Calculated properties

| Crystal | Case | Theory | Remark | 2D stiffness coefficient C11 of a single layer [N/m] | 2D stiffness coefficient C12 of a single layer [N/m] |
|---|---|---|---|---|---|
| MoGe2N4 homobilayer, layers parallel, sliding from AbBcBbA BcCaCcB into AbBcBbA CaAbAaC stacking | sites labeled bottom to top, uppercase for anions and lowercase for cations | LDA | not checked against measurements | 472.9 | 156.1 |
| bilayer of GaSe-type GaInTe2 (Te-Ga-In-Te from the bottom) on GaSe-type GaInTe2 (Te-In-Ga-Te from the bottom) sliding from AbbA BccB to AbbA CaaC stacking | sites labeled bottom to top, uppercase for anions and lowercase for cations | LDA | not checked against measurements | 55.7 | 13.8 |